[CCSD(T)//PBE0-D3(BJ)] gas-phase reaction BCl2(NH2) → BCl2 + NH2 (remark: not checked against measurements): bond strength as the dissociation enthalpy at T = 298 K = 560.0 kJ/mol
[ωB97M(2)//PBE0-D3(BJ)] gas-phase reaction SiCl2(NH3) → SiCl2 + NH3 (remark: not checked against measurements): bond strength as the dissociation enthalpy at T = 298 K = 86.1 kJ/mol